Calculated properties

gaseous Ag(dmae) (name: (2-dimethylaminoethoxo)silver) was studied in binary-encounter-Bethe (BEB) theory on Hartree-Fock orbitals with an ωB97M-V threshold (remark: not checked against measurements; Hartree-Fock's electronic state may differ from DFT's), where its peak total electron-impact ionisation cross-section equals 19.8 Å² and its peak position of the electron-impact ionization cross section equals 82 eV.
Within binary-encounter-Bethe (BEB) theory on Hartree-Fock orbitals with an ωB97M-V threshold, gaseous V(NH2)4 (name: tetraamidovanadium) (remark: not checked against measurements; its ionization threshold is unsure; Hartree-Fock's electronic state may differ from DFT's) is found to have a peak total electron-impact ionisation cross-section of 14.3 Å² and a peak position of the electron-impact ionization cross section of 78 eV.
gaseous Co(allyl)(CO)2 (name: (allyl)dicarbonylcobalt) was studied in binary-encounter-Bethe (BEB) theory on Hartree-Fock orbitals with an ωB97M-V threshold (remark: not checked against measurements; its ionization threshold is unsure; Hartree-Fock's electronic state may differ from DFT's), where its peak total electron-impact ionisation cross-section equals 15.7 Å² and its peak position of the electron-impact ionization cross section equals 89 eV.
gaseous InMe3(NHMe2) (name: (dimethylamine)trimethylindium) was studied in binary-encounter-Bethe (BEB) theory on Hartree-Fock orbitals with an ωB97M-V threshold (remark: not checked against measurements), where its peak total electron-impact ionisation cross-section equals 21.6 Å² and its peak position of the electron-impact ionization cross section equals 74 eV.
gaseous CuCl(PMe3) (name: chloro(trimethylphosphine)copper) was studied in binary-encounter-Bethe (BEB) theory on Hartree-Fock orbitals with an ωB97M-V threshold (remark: not checked against measurements; its ionization threshold is unsure; Hartree-Fock's electronic state may differ from DFT's), where its peak total electron-impact ionisation cross-section equals 17.2 Å² and its peak position of the electron-impact ionization cross section equals 82 eV.
gaseous Ir(C5Me5)(CO) (name: carbonyl(pentamethylcyclopentadienyl)iridium) was studied in binary-encounter-Bethe (BEB) theory on Hartree-Fock orbitals with an ωB97M-V threshold (remark: not checked against measurements; Hartree-Fock's electronic state may differ from DFT's; a ground state's spin is unsure), where its peak total electron-impact ionisation cross-section equals 31.6 Å² and its peak position of the electron-impact ionization cross section equals 76 eV.
gaseous SiCl2(NHMe2) (name: dichloro(dimethylamine)silicon) was studied in binary-encounter-Bethe (BEB) theory on Hartree-Fock orbitals with an ωB97M-V threshold (remark: not checked against measurements), where its peak total electron-impact ionisation cross-section equals 17.3 Å² and its peak position of the electron-impact ionization cross section equals 70 eV.
gaseous BrCl (name: bromine monochloride) was studied in binary-encounter-Bethe (BEB) theory on Hartree-Fock orbitals with an ωB97M-V threshold (remark: not checked against measurements), where its peak total electron-impact ionisation cross-section equals 7.17 Å² and its peak position of the electron-impact ionization cross section equals 66 eV.
Within binary-encounter-Bethe (BEB) theory on Hartree-Fock orbitals with an ωB97M-V threshold, gaseous Co(CO)(NO)(SMe2) (name: carbonyl(dimethyl sulfide)(nitrosyl)cobalt) (remark: not checked against measurements; its ionization threshold is unsure; Hartree-Fock's electronic state may differ from DFT's; spin-contaminated) is found to have a peak total electron-impact ionisation cross-section of 16.1 Å² and a peak position of the electron-impact ionization cross section of 90 eV.
gaseous AuCl(PH3) (name: chloro(phosphine)gold) was studied in binary-encounter-Bethe (BEB) theory on Hartree-Fock orbitals with an ωB97M-V threshold (remark: not checked against measurements; Hartree-Fock's electronic state may differ from DFT's), where its peak total electron-impact ionisation cross-section equals 13.6 Å² and its peak position of the electron-impact ionization cross section equals 70 eV.
Within binary-encounter-Bethe (BEB) theory on Hartree-Fock orbitals with an ωB97M-V threshold, gaseous Ni(dmamp)2 (name: bis(1-dimethylamino-2-methyl-2-propoxo)nickel) (remark: not checked against measurements; Hartree-Fock's electronic state may differ from DFT's) is found to have a peak total electron-impact ionisation cross-section of 39.5 Å² and a peak position of the electron-impact ionization cross section of 86 eV.
gaseous W(CO)3(N2) (name: tricarbonyl(dinitrogen)tungsten) was studied in binary-encounter-Bethe (BEB) theory on Hartree-Fock orbitals with an ωB97M-V threshold (remark: not checked against measurements; its ionization threshold is unsure; Hartree-Fock's electronic state may differ from DFT's), where its peak total electron-impact ionisation cross-section equals 16.5 Å² and its peak position of the electron-impact ionization cross section equals 84 eV.
gaseous WCl5(C2H4) (name: pentachloro(ethylene)tungsten) was studied in binary-encounter-Bethe (BEB) theory on Hartree-Fock orbitals with an ωB97M-V threshold (remark: not checked against measurements; its ionization threshold is unsure; Hartree-Fock's electronic state may differ from DFT's), where its peak total electron-impact ionisation cross-section equals 23.7 Å² and its peak position of the electron-impact ionization cross section equals 74 eV.
Within binary-encounter-Bethe (BEB) theory on Hartree-Fock orbitals with an ωB97M-V threshold, gaseous W(CO)4(OH2) (name: aquatetracarbonyltungsten) (remark: not checked against measurements; Hartree-Fock's electronic state may differ from DFT's) is found to have a peak total electron-impact ionisation cross-section of 18.9 Å² and a peak position of the electron-impact ionization cross section of 84 eV.
Within binary-encounter-Bethe (BEB) theory on Hartree-Fock orbitals with an ωB97M-V threshold, gaseous Ta(NEtMe)3 (name: tris(ethylmethylamido)tantalum) (remark: not checked against measurements; Hartree-Fock's electronic state may differ from DFT's) is found to have a peak total electron-impact ionisation cross-section of 37.4 Å² and a peak position of the electron-impact ionization cross section of 72 eV.
gaseous BMe3(PH3) (name: trimethyl(phosphine)boron) was studied in binary-encounter-Bethe (BEB) theory on Hartree-Fock orbitals with an ωB97M-V threshold (remark: not checked against measurements), where its peak total electron-impact ionisation cross-section equals 15.9 Å² and its peak position of the electron-impact ionization cross section equals 69 eV.
Within binary-encounter-Bethe (BEB) theory on Hartree-Fock orbitals with an ωB97M-V threshold, gaseous SiF2 (name: silicon difluoride) is found to have a peak total electron-impact ionisation cross-section of 4.47 Å².
Within binary-encounter-Bethe (BEB) theory on Hartree-Fock orbitals with an ωB97M-V threshold, gaseous Mo(NtBu)Me2 (name: (tert-butylimido)dimethylmolybdenum) (remark: not checked against measurements; Hartree-Fock's electronic state may differ from DFT's) is found to have a peak total electron-impact ionisation cross-section of 23.2 Å² and a peak position of the electron-impact ionization cross section of 74 eV.
gaseous AlMe3(PMe3) (name: trimethyl(trimethylphosphine)aluminium) was studied in binary-encounter-Bethe (BEB) theory on Hartree-Fock orbitals with an ωB97M-V threshold (remark: not checked against measurements), where its peak total electron-impact ionisation cross-section equals 24.8 Å² and its peak position of the electron-impact ionization cross section equals 68 eV.
Within binary-encounter-Bethe (BEB) theory on Hartree-Fock orbitals with an ωB97M-V threshold, gaseous Co(OMe) (name: methoxocobalt) (remark: not checked against measurements; its ionization threshold is unsure; Hartree-Fock's electronic state may differ from DFT's; a ground state's spin is unsure; spin-contaminated) is found to have a peak total electron-impact ionisation cross-section of 7.64 Å² and a peak position of the electron-impact ionization cross section of 82 eV.
gaseous H2Se (name: hydrogen selenide) was studied in binary-encounter-Bethe (BEB) theory on Hartree-Fock orbitals with an ωB97M-V threshold (remark: not checked against measurements), where its peak total electron-impact ionisation cross-section equals 5.14 Å² and its peak position of the electron-impact ionization cross section equals 58 eV.
gaseous SiCl3(dmae) (name: trichloro(2-dimethylaminoethoxy)silane) was studied in binary-encounter-Bethe (BEB) theory on Hartree-Fock orbitals with an ωB97M-V threshold (remark: not checked against measurements), where its peak total electron-impact ionisation cross-section equals 24.8 Å² and its peak position of the electron-impact ionization cross section equals 77 eV.
Within binary-encounter-Bethe (BEB) theory on Hartree-Fock orbitals with an ωB97M-V threshold, gaseous WCl5(PMe3) (name: pentachloro(trimethylphosphine)tungsten) (remark: not checked against measurements; its ionization threshold is unsure; Hartree-Fock's electronic state may differ from DFT's) is found to have a peak total electron-impact ionisation cross-section of 30.6 Å² and a peak position of the electron-impact ionization cross section of 72 eV.
Within binary-encounter-Bethe (BEB) theory on Hartree-Fock orbitals with an ωB97M-V threshold, gaseous FeH(CO)2 (name: dicarbonylhydridoiron) (remark: not checked against measurements; Hartree-Fock's electronic state may differ from DFT's; a ground state's spin is unsure) is found to have a peak total electron-impact ionisation cross-section of 8.40 Å² and a peak position of the electron-impact ionization cross section of 95 eV.
gaseous SnH2(PH3) (name: dihydrido(phosphine)tin) was studied in binary-encounter-Bethe (BEB) theory on Hartree-Fock orbitals with an ωB97M-V threshold (remark: not checked against measurements), where its peak total electron-impact ionisation cross-section equals 10.5 Å² and its peak position of the electron-impact ionization cross section equals 52 eV.
gaseous IrCp(PH3) (name: (cyclopentadienyl)(phosphine)iridium) was studied in binary-encounter-Bethe (BEB) theory on Hartree-Fock orbitals with an ωB97M-V threshold (remark: not checked against measurements; Hartree-Fock's electronic state may differ from DFT's), where its peak total electron-impact ionisation cross-section equals 22.2 Å² and its peak position of the electron-impact ionization cross section equals 70 eV.
Within binary-encounter-Bethe (BEB) theory on Hartree-Fock orbitals with an ωB97M-V threshold, gaseous AlH(OSiH3) (name: hydrido(siloxo)aluminium) (remark: not checked against measurements) is found to have a peak total electron-impact ionisation cross-section of 8.87 Å² and a peak position of the electron-impact ionization cross section of 65 eV.
gaseous GaF3(py) (name: trifluoro(pyridine)gallium) was studied in binary-encounter-Bethe (BEB) theory on Hartree-Fock orbitals with an ωB97M-V threshold (remark: not checked against measurements), where its peak total electron-impact ionisation cross-section equals 15.4 Å² and its peak position of the electron-impact ionization cross section equals 98 eV.
Within binary-encounter-Bethe (BEB) theory on Hartree-Fock orbitals with an ωB97M-V threshold, gaseous CuCl(CNMe) (name: chloro(methyl isocyanide)copper) (remark: not checked against measurements; its ionization threshold is unsure; Hartree-Fock's electronic state may differ from DFT's) is found to have a peak total electron-impact ionisation cross-section of 11.8 Å² and a peak position of the electron-impact ionization cross section of 88 eV.
Within binary-encounter-Bethe (BEB) theory on Hartree-Fock orbitals with an ωB97M-V threshold, gaseous HfF4(PH3) (name: tetrafluoro(phosphine)hafnium) (remark: not checked against measurements; Hartree-Fock's electronic state may differ from DFT's) is found to have a peak total electron-impact ionisation cross-section of 10.7 Å² and a peak position of the electron-impact ionization cross section of 101 eV.
gaseous NbMe4 (name: tetramethylniobium) was studied in binary-encounter-Bethe (BEB) theory on Hartree-Fock orbitals with an ωB97M-V threshold (remark: not checked against measurements; Hartree-Fock's electronic state may differ from DFT's), where its peak total electron-impact ionisation cross-section equals 17.6 Å² and its peak position of the electron-impact ionization cross section equals 70 eV.
Within binary-encounter-Bethe (BEB) theory on Hartree-Fock orbitals with an ωB97M-V threshold, gaseous GeFI3 (name: fluorotriiodogermane) (remark: not checked against measurements) is found to have a peak total electron-impact ionisation cross-section of 17.9 Å² and a peak position of the electron-impact ionization cross section of 60 eV.